crystal  symmetry  case  theory  ΔEf [eV]
Cu2RhZn5  No. 12  neutral point defect V_Zn (next to 4 Cu, 2 Rh and 6 Zn), 32-site supercell, all Δμ = 0 relative to the elemental phases  PET-OMAD-S (machine-learned potential)  1.21
Hf2N4NbZr  No. 25  neutral point defect V_Hf (site 1 of 2), 32-site supercell, all Δμ = 0 relative to the elemental phases  PET-OMAD-S (machine-learned potential)  2.37